Simulation summary

r2SCAN+U+rVV10 run on BaSrNiWO6 (F-43m, #216) finished: bulk modulus = 156 GPa
r2SCAN+rVV10 run on HfTi2N2 (Immm, #71) finished: bulk modulus = 217 GPa